DFT results

r2SCAN+U gives Mn5SiO12 (C2/m) a mass per unit volume of 5.07 g/cm^3 and an E_hull (compound itself excluded from the hull) of 31 meV atom⁻¹.